Simulation summary

Li2Cr3NbO8 (R-3m)
functional: revPBE
remark: not the ground state
hole mass (harmonic mean over directions): 2.124 m_e
largest spin moment on one atom: 2.807 μB